According to TASK on r²SCAN geometries, 4H-SiC (P63mc) with S on 2.78% of the Si sites (1.3×10²¹ cm⁻³) (periodic array of neutral dopants, site beside 4 C (hexagonal), at the undoped r2SCAN lattice, site symmetry m, no spin-orbit coupling) (remark: not checked against measurements; another form is close in energy, and other methods may prefer it) has a doping shift ΔEv of the lowest-energy component of the split VB edge of -0.410 eV, a spectral weight of the lowest sublevel of the split valence band edge of 10 %, a dopant-induced energy shift of the second-lowest-lying state split from the valence-band edge of -0.037 eV, a share of the valence-band-edge spectral weight in the second-lowest split level of 48 %, a doping shift of the third-lowest level of the split valence-band edge of 0.215 eV and a spectral weight of the third-lowest component of the split valence band edge of 31 %.

According to LAK on r²SCAN geometries, Se-doped AlN (P63mc, 1.39% of N sites substituted, 6.7×10²⁰ cm⁻³) (neutral dopant array, unrelaxed cell (undoped r2SCAN lattice), site symmetry m, SOC off) (remark: not checked against measurements) has a doping-induced valence-band-edge shift ΔEv for the lowest split component (majority spin) of -0.331 eV, a spectral weight (SW) of the lowest-energy majority-spin level arising from VBM splitting of 8 %, a shift of the second-lowest majority-spin VBM-derived level upon doping of 0.019 eV, a majority-spin spectral weight of the second-lowest level of the split valence band edge of 79 %, a shift on doping of the third-lowest level into which the valence band edge splits, majority spin of 0.065 eV and a spectral weight of the third-lowest level into which the valence band edge splits, majority spin of 10 %.

At the r²SCAN level, cubic SiC (3C, F-43m) with 6.25% of the carbon atoms replaced by indium (3.0×10²¹ cm⁻³) (regularly spaced neutral dopants, constrained to the pristine r2SCAN cell, no SO coupling) (remark: not checked against measurements; the valence band edge is ill-defined) shows a doping-induced valence-band-edge shift ΔEv for the lowest split component (majority spin) of -0.566 eV, a spectral weight (SW) of the lowest-energy majority-spin level arising from VBM splitting of 67 %, a shift of the second-lowest majority-spin VBM-derived level upon doping of 1.867 eV and a majority-spin spectral weight of the second-lowest level of the split valence band edge of 24 %.

At the LAK on r²SCAN geometries level, O-doped SiGe (F-43m, 3.7×10²⁰ cm⁻³, 1.56% of Ge sites substituted) (ordered alloy, periodic array of neutral dopants, at the undoped r2SCAN lattice, site symmetry mm2, no spin-orbit coupling) (remark: not checked against measurements) shows a doping shift ΔEv of the lowest-energy component of the split VB edge of -0.080 eV, a spectral weight of the lowest sublevel of the split valence band edge of 57 %, a dopant-induced energy shift of the second-lowest-lying state split from the valence-band edge of 0.017 eV and a share of the valence-band-edge spectral weight in the second-lowest split level of 32 %.